Simulation summary

When a nitrogen–oxygen defect pair (N_Si–O_i) in Si (global-minimum configuration found for each charge state) is calculated with HSE06 (remark: it may have changed its form), the strain-induced change in formation energy of the defect in charge state -1 with the Fermi level at the valence band maximum, most favourable orientation, (001) biaxial strain of -2% is -454 meV.
We ran HSE06 on a vacancy of As next to interstitial H in zinc-blende AlAs (F-43m) (in its lowest form at each charge) (remark: a charge isn't stable at this strain; not checked against measurements) and found that its strain-induced change in formation energy of the defect in charge state -1 with the Fermi level at the valence band maximum, most favourable orientation, (001) biaxial strain of -2% is -308 meV.
We ran HSE06 on a silicon–vacancy defect pair (Si_Ga–V_P) in GaP (global-minimum configuration found for each charge state) (remark: it may have changed its form; not checked against measurements) and found that its formation energy relative to the unstrained crystal at -2% biaxial strain in the (001) plane, most stable orientation, defect charge 0 is -560 meV.
When a carbon–vacancy defect pair (C_N–V_B) in zinc-blende BN (global-minimum configuration found for each charge state) is calculated with HSE06 (remark: it may have changed its form; not checked against measurements), the strain-induced change in formation energy of the defect in charge state -1 with the Fermi level at the valence band maximum, most favourable orientation, (001) biaxial strain of -2% is -89 meV.
When a vacancy of S next to a vacancy of S in zinc-blende ZnS (F-43m) (in its lowest form at each charge) is calculated with HSE06 (remark: it may have changed its form; not checked against measurements), the formation energy relative to the unstrained crystal at -2% biaxial strain in the (001) plane, most stable orientation, defect charge 0 is -326 meV and the change in defect formation energy at -1% strain under uniaxial stress along [110] for charge state 0, most favorable orientation is -120 meV.
When a boron–boron defect pair (B_C–B_C) in zinc-blende SiC (global-minimum configuration found for each charge state) is calculated with HSE06 (remark: it may have changed its form; not checked against measurements), the strain-induced change in formation energy of the defect in charge state +1 with the Fermi level at the valence band maximum, most favourable orientation, (001) biaxial strain of -2% is -73 meV.